When the (0001) face of francium oxide Fr₂O (P-3m1) is calculated with r2SCAN+rVV10, the ionization potential (semilocal DFT) is 2.11 eV and the χ (semilocal DFT) is 1.11 eV.

We ran r2SCAN+rVV10 on the (100) surface of RbInW2O8 (P2/c) and found that its ionization potential (semilocal DFT) is 3.29 eV and its χ (semilocal DFT) is -0.34 eV.

We ran r2SCAN+rVV10 on the (001) surface of Sr2AlSi2O6N (P-421m) (atoms: as cut) and found that its ionization potential (semilocal DFT) is 2.86 eV and its χ (semilocal DFT) is -1.65 eV.

We ran r2SCAN+rVV10 on the (001) face of MoTe₅O₁₈ (P2₁) and found that its ionization potential (semilocal DFT) is 9.68 eV and its χ (semilocal DFT) is 7.58 eV.

When the (001) face of InBrF₂ (P4₂/mnm) is calculated with r2SCAN, the ionization potential (semilocal DFT) is 8.02 eV and the χ (semilocal DFT) is 5.78 eV.

When the (021) surface of Li4Zn2InSbS8 (C2) is calculated with r2SCAN+rVV10 (remark: from the mean of two faces 1.7 eV apart; about 0.6 eV less on a face of like energy), the ionization potential (semilocal DFT) is 6.40 eV and the χ (semilocal DFT) is 4.81 eV.

We ran r2SCAN+rVV10 on the (110) face of CdGa₂SiAs₄ (I-42m) (against: TiO2) and found that its ionization potential (semilocal DFT) is 5.20 eV and its χ (semilocal DFT) is 4.34 eV.

When the (01-12) face of Cs₃BSe₃ (R-3c) is calculated with r2SCAN, the ionization potential (semilocal DFT) is 3.90 eV and the χ (semilocal DFT) is 1.43 eV.

We ran r2SCAN on the (10-10) face of PrO(NO₃) (P-62c) (remark: 4f levels left out) and found that its ionization potential (semilocal DFT) is 5.21 eV and its χ (semilocal DFT) is 3.13 eV.

When the (10-11) surface of Li6O2Te (P-31m) is calculated with r2SCAN, the ionization potential (semilocal DFT) is 4.61 eV and the χ (semilocal DFT) is 1.33 eV.

We ran r2SCAN+rVV10 on the (001) face of Cs₂Pt(TeO₃)Cl₂ (P-1) and found that its ionization potential (semilocal DFT) is 4.63 eV and its χ (semilocal DFT) is 2.72 eV.

We ran r2SCAN+rVV10 on the (101) face of RbK₂Ta(O₂)₄ (I-42m) (remark: about 1.9 eV more on a face of like energy) and found that its ionization potential (semilocal DFT) is 4.30 eV and its χ (semilocal DFT) is 0.32 eV.

We ran r2SCAN on the (010) face of thallium niobium oxide TlNb₃O₈ (Immm) (against: water) and found that its ionization potential (semilocal DFT) is 5.95 eV and its χ (semilocal DFT) is 3.44 eV.

We ran r2SCAN+rVV10 on the (0001) face of Rb₃Na(TeO₃)₂ (P-3) (against: Si) and found that its ionization potential (semilocal DFT) is 4.49 eV and its χ (semilocal DFT) is 0.56 eV.

When the (10-1) face of indium niobium molybdenum oxide InNbMoO₇ (P2₁/m) is calculated with r2SCAN+rVV10, the ionization potential (semilocal DFT) is 8.54 eV and the χ (semilocal DFT) is 6.24 eV.

We ran r2SCAN+rVV10 on the (0001) surface of Na2BaO2 (P-3m1) (remark: about 0.4 eV more on a face of like energy) and found that its ionization potential (semilocal DFT) is 2.95 eV and its χ (semilocal DFT) is -0.42 eV.